First-principles data

bare Co(0001) slab, reaction CoCp2 → C10H9Co* + H* (by C-H scission; CoCp2 = bis(cyclopentadienyl)cobalt) at a full inhibitor layer of acetic acid (bound by AcOH → C2H3O2* + ½ H2; 6.8 per nm²), less one molecule per cell,, 1.47 nm² of surface per supercell / r²SCAN+rVV10 (remark: the inhibitors move aside, over an unknown barrier) / Bader charge of the reacting Co atom at the transition state: 0.05 e / Bader charge of the reacting C atom at the transition state: -0.30 e / Bader charge of the reacting H atom at the transition state: -0.01 e
a-Si3N4 surface bearing 4.3 NH2 groups and 4.3 NH groups per nm², reaction Ru(tmm)(CO)3 → Ru(tmm)(CO)2* + CO (Ru(tmm)(CO)3 = tricarbonyl(trimethylenemethane)ruthenium) at a full inhibitor layer of pinacolborane (bound by HBpin + H* → BC6H12O2* + H2; 1.7 per nm²), 10 Pa gas pressure, 1.16 nm² cell / transition-state theory on rev-vdW-DF2//r²SCAN+rVV10 (remark: not checked against measurements; a spectator ligand has slipped on or left its metal; from a constrained structure, not a true saddle; its edge-sharing tetrahedra may be unusually reactive; one patch of a glass that a learned potential made; the constraint may raise the top; the slab has a lower form; with estimated vibrations) / log10 of the net rate per site in s⁻¹, ignoring competing reactions (150 °C): -32.8 / log10 of the net rate per site in s⁻¹, ignoring competing reactions (250 °C): -26.6 / log10 of the net rate per site in s⁻¹, ignoring competing reactions (350 °C): -22.3
bare Cu(111) slab, reaction HfCp2Me2 → HfC11H13* + CH3* (HfCp2Me2 = bis(cyclopentadienyl)dimethylhafnium) at a full inhibitor layer of pyridine (bound by pyridine → C5H4N* + ½ H2; 4.7 per nm²), 1.48 nm² of surface per supercell / optB88-vdW//r²SCAN+rVV10 (remark: not checked against measurements; a structure isn't fully relaxed; a surface atom is drawn up, over an unknown barrier; from a constrained structure, not a true saddle; the inhibitors move aside, over an unknown barrier) / transition-state energy (relative to the separated reactants): 4.04 eV / activation barrier (from the adsorbed state): 4.81 eV / shift of the transition-state energy by the inhibitor (inhibited less uninhibited surface, each at its best site): 4.08 eV
disordered RuO2 layer on Ru(0001), with 3.8 OH per nm² (a model of ruthenium's native oxide) versus amorphous SiO2 with 4.1 OH per nm², initial uptake of isopropoxodimethylaluminium with no inhibitor, precursor at 10 Pa / transition-state theory on optB88-vdW//r²SCAN+rVV10 (no better than guessing on published processes) (remark: r2SCAN+rVV10 missed its lab check on sticking probabilities; first steps on ideal surfaces, not a film's selectivity; one patch of a glass that a learned potential made; the reference surface relaxed to a lower form; the slab has a lower form; this approach missed its lab check on selectivity; uptake on SiO2 may be too high; uptake on oxidised Ru may be too high) / log10 of the uptake rate on oxidised Ru over that on SiO2 (150 °C): 0.0 / log10 of the uptake rate on oxidised Ru over that on SiO2 (250 °C): 0.0 / log10 of the uptake rate on oxidised Ru over that on SiO2 (350 °C): 0.0
bare W(110) slab, reaction [C3H5O]* + Hf(NMe2)4 → NMe2* + [C3H5O]Hf(NMe2)3 (Hf(NMe2)4 = tetrakis(dimethylamido)hafnium) at a full inhibitor layer of acetone (bound by acetone → C3H5O* + ½ H2; 4.7 per nm²), 10 Pa gas pressure, 1.48 nm² cell / transition-state theory on rev-vdW-DF2//r²SCAN+rVV10 (remark: not checked against measurements; with estimated vibrations) / log10 of the net rate per site in s⁻¹, ignoring competing reactions (150 °C): -22.1 / log10 of the net rate per site in s⁻¹, ignoring competing reactions (250 °C): -19.2 / log10 of the net rate per site in s⁻¹, ignoring competing reactions (350 °C): -17.1
a-SiO2 with an OH site density of 4.1 sites/nm², MoO2Cl2 adsorbed on a full inhibitor layer of phenylphosphonic acid (bound by PhPO3H2 + OH* → PC6H6O3* + H2O; 3.4 per nm²), 1.45 nm² of surface per supercell / r²SCAN+rVV10 (remark: one patch of a glass that a learned potential made; the slab has a lower form) / shortest distance from the molecule's Cl to an inhibitor's H: 2.03 Å / shortest distance from the molecule's Mo to an inhibitor's O: 2.07 Å / height of the precursor's Mo above the undisturbed layer's top heavy atom: -1.6 Å / net Bader charge of the adsorbed molecule: -0.15 e
a-HfO2 with an OH site density of 6.7 sites/nm², trichloro(cyclopentadienyl)hafnium adsorbed on a full inhibitor layer of acetic acid (bound by AcOH + OH* → C2H3O2* + H2O; 6.7 per nm²), less one molecule per cell,, 10 Pa gas pressure, 1.19 nm² cell / transition-state theory on HSE06-D3(BJ)//r²SCAN+rVV10 (remark: not checked against measurements; one patch of a glass that a learned potential made; with estimated vibrations) / log10 of the equilibrium fractional coverage by the intact molecule, ignoring reactions (250 °C): -2.0
bare Ru(0001) slab, bis(hexafluoroacetylacetonato)copper adsorbed on a full inhibitor layer of aniline (bound by aniline → C6H6N* + ½ H2; 1.9 per nm²), 10 Pa gas pressure, 1.57 nm² cell / transition-state theory on rev-vdW-DF2//r²SCAN+rVV10 (remark: not checked against measurements; with estimated vibrations) / log10 of the equilibrium fractional coverage by the intact molecule, ignoring reactions (250 °C): 0.0
bare TiN(100), tricarbonyl(1,3-cyclohexadiene)ruthenium adsorbed on a full inhibitor layer of ethanol (bound by EtOH → C2H5O* + ½ H2; 6.7 per nm²), 1.78 nm² cell / transition-state theory on optB88-vdW//r²SCAN+rVV10 (remark: not checked against measurements; its electronic state is in doubt; with estimated vibrations) / log10 of the rate constant of molecular desorption in s⁻¹ (150 °C): 12.2
a-TiO2 with an OH site density of 4.1 sites/nm², HfCl4 adsorbed on a full inhibitor layer of trimethoxy(propyl)silane (bound by Si(nPr)(OMe)3 + H* → SiC5H13O2* + CH4O; 2.0 per nm²), 1.46 nm² of surface per supercell / transition-state theory on rev-vdW-DF2//r²SCAN+rVV10 (remark: not checked against measurements; it binds more strongly between the inhibitors; one patch of a glass that a learned potential made; with estimated vibrations) / log10 of the rate constant of molecular desorption in s⁻¹ (150 °C): 3.3 / log10 of the rate constant of molecular desorption in s⁻¹ (250 °C): 6.1 / log10 of the rate constant of molecular desorption in s⁻¹ (350 °C): 7.9
a-Al2O3 with an OH site density of 7.2 sites/nm², reaction Ru(acac)3 → Ru(acac)2* + acac* (Ru(acac)3 = tris(acetylacetonato)ruthenium), 2.22 nm² of surface per supercell / r²SCAN+rVV10 (remark: one patch of a glass that a learned potential made; the slab has a lower form) / length of the new Ru-O bond in the product: 2.00 Å / length of the new O-Al bond in the product: 1.86 Å
bare Rh(111) slab, reaction MoO2Cl2 → MoO2Cl* + Cl* at a full inhibitor layer of (dimethylamino)trimethylsilane (bound by SiMe3(NMe2) → SiC5H14N* + ½ H2; 2.0 per nm²), less one molecule per cell,, 10 Pa gas pressure, 0.99 nm² cell / transition-state theory on rev-vdW-DF2//r²SCAN+rVV10 (remark: not checked against measurements; an upper limit; its electronic state is in doubt; r2SCAN+rVV10's magnetism here may be an artefact; with estimated vibrations) / log10 of the reaction probability per collision (400 °C): 0.0
disordered RuO2 layer on Ru(0001), with 3.8 OH per nm² (a model of ruthenium's native oxide), reaction O-H* + Ti(NMe2)4 → O-Ti(NMe2)3* + HNMe2 (Ti(NMe2)4 = tetrakis(dimethylamido)titanium), 1.57 nm² cell / r²SCAN+rVV10 (remark: not checked against measurements; one patch of a glass that a learned potential made) / reaction energy (from the separated reactants to the adsorbed products): -3.72 eV
bare Ir(111) slab, Mo(CO)6 adsorbed, 1.02 nm² of surface per supercell / r²SCAN+rVV10 / change in the cell's dipole moment on adsorption (positive if its positive end points outward): 0.20 e Å / change in work function on adsorption: -0.36 eV / zero-point correction to the adsorption energy: 0.01 eV
bare Pt(111) versus amorphous SiO2 with 4.1 OH per nm², initial uptake of tetraisopropoxohafnium with no inhibitor, precursor at 10 Pa / transition-state theory on r²SCAN+rVV10 (no better than guessing on published processes) (remark: this method missed its lab check on sticking probabilities; first steps on ideal surfaces, not a film's selectivity; one patch of a glass that a learned potential made; the slab has a lower form; this approach missed its lab check on selectivity; uptake on Pt(111) may be too high) / log10 of the uptake rate on Pt(111) over that on SiO2 (150 °C): 0.0 / log10 of the uptake rate on Pt(111) over that on SiO2 (250 °C): 0.0 / log10 of the uptake rate on Pt(111) over that on SiO2 (350 °C): 0.0
amorphous WO3 with 4.1 OH per nm² (a model of tungsten's native oxide), reaction O-[C6H11]* + Hf(NMe2)4 → O-Hf(NMe2)3* + [C6H11]NMe2 (Hf(NMe2)4 = tetrakis(dimethylamido)hafnium) at a full inhibitor layer of 3-hexyne (bound by hexyne + H* → C6H11*; 2.7 per nm²), less one molecule per cell,, 1.46 nm² cell / optB88-vdW//r²SCAN+rVV10 (remark: not checked against measurements; its electronic state is in doubt; one patch of a glass that a learned potential made) / reaction energy (from the separated reactants to the adsorbed products): -2.33 eV
Mo(110), with half a layer of O in threefold hollows (2×1), reaction O-[C3H9Si]* + Hf(NMe2)4 → O-Hf(NMe2)3* + [C3H9Si]NMe2 (Hf(NMe2)4 = tetrakis(dimethylamido)hafnium) at a full inhibitor layer of (dimethylamino)trimethylsilane (bound by SiMe3(NMe2) → SiC3H9* + C2H6N*; 1.1 per nm²), 1.82 nm² cell / optB88-vdW//r²SCAN+rVV10 (remark: not checked against measurements; other bonds change too) / reaction energy (from the separated reactants to the adsorbed products): -0.96 eV / reaction energy (from the separated reactants to the separated products): -1.03 eV
OH-covered wurtzite CoO(0001) (5.7 bridging OH/nm²) as a model for the native oxide on Co, reaction C2H5O* + H2O → EtOH + OH* at a full inhibitor layer of ethanol (bound by EtOH + OH* → C2H5O* + H2O; 5.7 per nm²), 1.40 nm² of surface per supercell / r²SCAN+rVV10 (remark: this method missed its lab check on layers' densities and losses; includes a rearrangement of the surface; the reference surface relaxed to a lower form) / activation barrier (from the adsorbed state): 0.54 eV
bare Pt(111) slab, reaction C4H9S* + H2O → BuSH + OH* at a full inhibitor layer of butanethiol (bound by BuSH → C4H9S* + ½ H2; 5.4 per nm²), 10 Pa gas pressure, 1.67 nm² cell / transition-state theory on r²SCAN+rVV10 (remark: this method missed its lab check on layers' densities and losses; the reference surface relaxed to a lower form) / Arrhenius activation energy of the reaction from the adsorbed state (250 °C): 1.82 eV / log10 of the prefactor of the reaction from the adsorbed state in s⁻¹ (250 °C): 12.1 / log10 of the rate constant of the reaction from the adsorbed state in s⁻¹ (250 °C): -5.5 / log10 of the reverse rate constant in s⁻¹ (250 °C): 12.5 / log10 of the reaction probability per collision (250 °C): -19.2
hydroxylated rutile SnO2(110), with 4.7 terminal OH and 4.7 bridging OH per nm², Mo(CO)6 adsorbed, 1.29 nm² of surface per supercell / r²SCAN+rVV10 (remark: not checked against measurements; sensitive to the slab's thickness) / molecular adsorption energy (negative if bound): -0.45 eV
hydroxylated wurtzite ZnO(0001) (5.6 bridging OH/nm²), reaction MoCl5 → MoCl4* + Cl* at a full inhibitor layer of aniline (bound by aniline + OH* → C6H6N* + H2O; 4.9 per nm²), 1.44 nm² of surface per supercell / optB88-vdW//r²SCAN+rVV10 (remark: not checked against measurements; a structure isn't fully relaxed; from a constrained structure, not a true saddle; the adsorbed precursor is ionized, so this holds only at about one per cell; the polar slab has an unscreened field) / activation barrier (from the adsorbed state): 7.13 eV
bare Pnma-NiSi(010) (b < a, c), reaction Ru(EtCp)2 → Ru(EtCp)* + EtCp* (Ru(EtCp)2 = bis(ethylcyclopentadienyl)ruthenium) at a full inhibitor layer of aniline (bound by aniline → C6H6N* + H*; 2.7 per nm²), less one molecule per cell,, 1.13 nm² of surface per supercell / r²SCAN+rVV10 (remark: not checked against measurements; crowded by its periodic images; from a constrained structure, not a true saddle; the slab has a lower form) / activation barrier (from the adsorbed state): 1.10 eV
hydroxylated hexagonal La2O3(0001), with 10.0 OH per nm², HfCl4 adsorbed on a full inhibitor layer of butanethiol (bound by BuSH + OH* → C4H9S* + H2O; 5.8 per nm²), less one molecule per cell,, 1.20 nm² cell, gas at 10 Pa / transition-state theory on rev-vdW-DF2//r²SCAN+rVV10 (remark: not checked against measurements; the slab has a lower form; the surface has many forms, and lower ones may exist; with estimated vibrations) / log10 of the equilibrium fractional coverage by the intact molecule, ignoring reactions (250 °C): -8.7